First-principles data

mercuric selenide in P3₂21 (+2.4% uniaxial strain along [1-100]) was studied in r2SCAN (remark: doubtful: two programs disagree under PBEsol), where its electron effective mass equals 0.61 m_e. Experiment gives unstrained HgSe (F-43m) an electron mass of 0.03 m_e (density-of-states). ordered Al₂S₀.₅Se₂.₅ in C2/m was studied in r2SCAN, where its electron effective mass equals 0.23 m_e. Within HSE06, 2H-molybdenum ditelluride (+1.5% biaxial strain in the (11-20) plane) (remark: doubtful) is found to have an electron effective mass of 0.51 m_e. Within N12, NaCu₂SbS₄ in I4̄2m is found to have an electron effective mass of 0.21 m_e. Ag3PS4 in Pmn21 (+4.5% shear strain between [001] and [010]) was studied in PBEsol, where its electron effective mass equals 0.20 m_e. Within r2SCAN+D3(BJ), C₂₈H₂₂O₂S₄ in P2₁/c (at 1.5 GPa) (remark: doubtful: two programs disagree under rVV10) is found to have an electron effective mass of 1.97 m_e. Within LDA, titania(B) (+6.75% shear strain between [001] and [010]) is found to have an electron effective mass of 1.96 m_e. When unstrained TiO2 (anatase, I41/amd) is measured, the electron mass is 1 m_e (single crystal). Within HSE06, the cesium gold hydride Cs₂AuH₅ in I4mm (-3% biaxial strain in the (001) plane) is found to have an electron effective mass of 0.70 m_e. the sodium indium chloride Na₃InCl₆ in R3̄ was studied in LDA, where its electron effective mass equals 0.56 m_e. LiAgAlInS₄ in I4̄ (+1.5% shear strain between [001] and [100]) was studied in r2SCAN, where its electron effective mass equals 0.30 m_e. Ag₂CdSiSe₃Te in Cm (at 0.5 GPa) was studied in HSE06, where its electron effective mass equals 0.13 m_e. the yttrium lithium oxide YLiO₂ in P6₃/mmc was studied in LDA, where its electron effective mass equals 0.50 m_e. Within HSE06, lithium aluminum selenide in I4̄2d is found to have an electron effective mass of 0.39 m_e. C₂₆H₂₆Br₂N₂Te₃ in P1̄ was studied in HISS+SOC, where its electron effective mass equals 1.68 m_e. Within TASK, BaTiO3 in Amm2 (+3.6% shear strain between [001] and [010]) is found to have an electron effective mass of 0.85 m_e. Experimentally, BaTiO3 (P4mm) has an electron mass of 6.5 m_e (n-type). ZnHfSe3 in R-3 (at 6 GPa) was studied in r2SCAN, where its electron effective mass equals 0.54 m_e.